Simulation summary

When the recoil ejection of Cl from the surface of Cl/Mo(100) at a coverage of 2.5 atoms/nm² (outermost surface Cl, 2-fold coordinated to Mo, one run after a 4.989 eV kick straight out along the normal, lateral cell area 0.79 nm², 0 K) is calculated with r2SCAN molecular dynamics (remark: the fragment may still share charge with the slab where its flight was stopped), the normal kinetic energy of the Cl atom at 10.13 fs is 4.24 eV, the normal kinetic energy of the Cl atom at 22.11 fs is 3.09 eV, the normal kinetic energy of the Cl atom at 36.32 fs is 2.15 eV, the normal kinetic energy of the Cl atom at 50.33 fs is 1.58 eV and the normal kinetic energy of the Cl atom at 70.07 fs is 1.16 eV.